DFT results

CaMgAu2 (P4/mmm, no. 123) by PET-OMat-S (machine-learned potential) -> E_f -0.70 eV atom⁻¹